Computed values

[LDA] HgZnS2 in P3m1: E_f = -0.6 eV per atom